With PBEsol, we obtain for Cs3TeF (Pm-3m) a volume per atom of 37.9 Å³/atom.
Calculations on a sheet of MoS2 with HSEsol yield a calculated largest energy gap near the Fermi level of 2.138 eV and a calculated E_LUMO − E_HOMO of 2.138 eV.
Calculations on ordered Sn0.25Si0.75 (I-42d) with vdW-DF-cx yield a density of states N(E) averaged over approximately EF ± 0.4 eV of 0.422 states/eV per atom.
With EAM (force field), we obtain for Mg2Ag5 (Immm) (remark: doubtful: it relaxed to a cell whose proportions differ from the given one's by over 8%) a Hill shear modulus of 20.65 GPa, a Hill-averaged Young's modulus of 56.12 GPa and a Poisson's ratio (Voigt–Reuss–Hill average) of 0.359.
With PBEsol, we obtain for Sn3CSi8 (Cm) (remark: doubtful: the gap is so narrow that the bands may be inverted) a hole effective mass (harmonic mean over directions) of 0.264 m_e.
With HSE06+D3(BJ)-ATM, we obtain for ordered In0.8Ga0.2P(11-20) (R3m) (4.1 Å thick film) an E_vac − E_VBM of 5.90 eV.
Calculations on ZrGa2-type TiAl2(010) (17.9 Å thick film) with optB88-vdW yield a workfunction of 4.52 eV.
With HSE06, we obtain for a neutral P vacancy (V_P) (site 1 of 2) in ordered AlP0.8As0.2 (Cm) (cell size N_atoms = 30) a calculated largest energy gap near the Fermi level of 0.974 eV, a calculated E_LUMO − E_HOMO of 0.536 eV, a total spin magnetic moment of the cell of 1 Bohr magnetons and a largest local spin magnetic moment μ_spin of 0.062 Bohr magnetons.
Calculations on Y2In2AlGa3O12 (R3) with r2SCAN (remark: doubtful: it includes the strain energy of another functional's geometry) yield a formation energy of -2.52 eV/atom.
With r2SCAN, we obtain for Y2Sc2Si3 (P-6m2) a density of states N(E) averaged over approximately EF ± 0.4 eV of 0.455 states/eV per atom.
Calculations on Pb3ZrTiSnO9 (Pm) with r2SCAN yield an energy relative to the composition-weighted average of Pb3ZrTi2O9 and Pb3ZrSn2O9 in their Pm forms of -0.125 meV/atom.
Calculations on the (001) surface of TiGe2O6 (C2) (11.6 Å film) with MACE-MPA-0+D3(BJ) (machine-learned potential) yield a surface energy per unit area of 0.89 J m-2.